Simulation summary

## antiperovskite Sr3NSb in No. 221, at p = 2 GPa
PET-OMat-S (machine-learned potential) results
mean atomic volume: 27.3 A^3/atom